TaMoS4 (tantalum molybdenum sulfide), free-standing 2D crystal
functional: r2SCAN
remark: doubtful: the cell and its end members may not have kept one structure
E_mix (reference: MoS2 and TaS2 sheets of the same type): 11.78 meV atom⁻¹